According to HSE06 with spin–orbit coupling, electrons in perovskite SrTaO2N (I4/mcm) has a S (600 K, doping 1e+18 cm⁻³) of -634 μV K⁻¹, a S (600 K, doping 1e+19 cm⁻³) of -436 μV K⁻¹, a S (600 K, doping 1e+20 cm⁻³) of -248 μV K⁻¹ and a S (600 K, doping 1e+21 cm⁻³) of -88 μV K⁻¹.
According to r²SCAN shifted to the HSE06 gap, BaCaCuO3 (C2/m) has a Vd of 8.4.
According to r²SCAN, the 197Au Mössbauer spectrum of K₆Au₂HgO (No. 12) has a gold quadrupole splitting Δ of -1.20 mm/s, a gold electric field gradient (Vzz) of -10.8 ×10²¹ V/m² and a quadrupole asymmetry parameter for gold of 0.51.
According to r²SCAN, SrLa₂Pt (No. 160) has a strontium electric field gradient (Vzz) of 0.94 ×10²¹ V/m², a quadrupole asymmetry parameter for strontium of 0.00, an absolute value of eQV_zz/h at the strontium nucleus of 6.97 MHz, a maximum strontium nuclear quadrupole resonance (NQR) frequency of 1.16 MHz, a platinum electric field gradient (Vzz) of -4.62 ×10²¹ V/m² and a quadrupole asymmetry parameter for platinum of 0.00.
According to r²SCAN with spin–orbit coupling, hole carriers in hexagonal gallium monosulfide has a S (600 K, doping 1e+21 cm⁻³) of 58 μV K⁻¹.
At the HSE06 level, Na₆AgBr₈ (No. 225) shows a calculated E_gap of 0.34 eV.
According to r²SCAN+rVV10, TlAuI₂Cl₂ (No. 15) has a gold electric field gradient (Vzz) of -7.98 ×10²¹ V/m², a quadrupole asymmetry parameter for gold of 0.81, an absolute value of eQV_zz/h at the gold nucleus of 106 MHz and a maximum gold nuclear quadrupole resonance (NQR) frequency of 58.3 MHz.
At the r²SCAN+rVV10 level, Cd(0001)/diamond-structured C(111) shows an interfacial distance of 3.00 angstrom.
At the r²SCAN with HSE06 band edges level, the Nb_{Ti} defect in potassium metatitanate (No. 63) (under the most favorable growth conditions for the defect) (remark: further charges may be stable) shows a defect formation energy at mid-gap of -0.92 eV.
At the r²SCAN with HSE06 band edges level, the Sb_{Ge} defect in Sr₃GeO₅ (No. 130) (under the most favorable growth conditions for the defect) (remark: further charges may be stable) shows an E_form at the VBM (q = +1) of -0.66 eV, an E_form at the VBM (q = 0) of 1.98 eV and an E_form at the VBM (q = -1) of 4.46 eV.
At the HSE06 with spin–orbit coupling level, Y₃Pd₂Si₃ (No. 63) shows an undoped c-axis Seebeck coefficient at room temperature of 1 μV K⁻¹, an undoped c-axis Seebeck coefficient at 600 K of -1 μV K⁻¹ and an undoped c-axis Seebeck coefficient at 900 K of -2 μV K⁻¹.
According to r²SCAN, V₅W₂Mo (No. 139) has a universal anisotropy index A^U of 1.7.